Calculated properties

crystal	symmetry	system	theory	remark	principal ¹¹B hyperfine value (smallest in size) [MHz]	principal ¹¹B hyperfine value (middle in size) [MHz]	principal ¹¹B hyperfine value (largest in size) [MHz]	core-polarization part of the isotropic ¹¹B hyperfine coupling [MHz]
h-BN	P6₃/mmc	C-for-N substitution adjacent to a vacant N site, at the measured lattice, charge +1, spin 1/2, about Cs symmetry, nucleus: B with 2 N at 1.43 to 1.44 Å and 1 C at 1.54 Å, 1.54 Å from the atom with the most spin	HSE	in a test radical the isotropic part was over 25% off the all-electron value	-16.2	-16.9	-21.7	-0.18